Calculated properties

Calculations on Ag₂Al₂SSe₃ in C2 with GGA-PBEsol (remark: without LO-TO splitting) yield a maximum zone-center phonon frequency (no LO-TO splitting) of 408 cm^-1.
With PET-OMat-S (machine-learned potential), we obtain for Ti₂WCu₄Al in P2₁/m (remark: without LO-TO splitting) a maximum zone-center phonon frequency (no LO-TO splitting) of 316 cm^-1.
Calculations on Ni₈Te in I4/mmm with SevenNet-0 (machine-learned potential) (remark: without LO-TO splitting) yield a maximum zone-center phonon frequency (no LO-TO splitting) of 266 cm^-1.
Calculations on LaC₈ in P6/mmm with PET-OMAD-S (machine-learned potential) (remark: without LO-TO splitting) yield a maximum zone-center phonon frequency (no LO-TO splitting) of 1438 cm^-1.
With GGA-PBEsol, we obtain for Zr₂RhAu₆ in C2/m (remark: without LO-TO splitting) a maximum zone-center phonon frequency (no LO-TO splitting) of 205 cm^-1.
With r²SCAN, we obtain for Co4PdNi in P-6m2 (remark: without LO-TO splitting) a maximum zone-center phonon frequency (no LO-TO splitting) of 309 cm^-1.
Calculations on CrNbCN in R3m with PET-OMat-S (machine-learned potential) (remark: without LO-TO splitting) yield a maximum zone-center phonon frequency (no LO-TO splitting) of 645 cm^-1.
Calculations on Ga5NPAs3 in Cm with PET-OMat-S+D3(BJ) (machine-learned potential) (remark: without LO-TO splitting) yield a maximum zone-center phonon frequency (no LO-TO splitting) of 550 cm^-1.
Calculations on NiO2F in C2221 with SevenNet-0 (machine-learned potential) (remark: without LO-TO splitting) yield a maximum zone-center phonon frequency (no LO-TO splitting) of 1006 cm^-1.
With PET-OMAD-S (machine-learned potential), we obtain for Ba₂Au₆Ge₃ in P-62m (remark: without LO-TO splitting) a maximum zone-center phonon frequency (no LO-TO splitting) of 197 cm^-1.
With GGA-PBEsol, we obtain for Rh₃Sn₄ in R-3m (remark: without LO-TO splitting) a maximum zone-center phonon frequency (no LO-TO splitting) of 202 cm^-1.
With MACE-MPA-0 (machine-learned potential), we obtain for Sc₃CuO in Cmcm (remark: without LO-TO splitting) a maximum zone-center phonon frequency (no LO-TO splitting) of 326 cm^-1.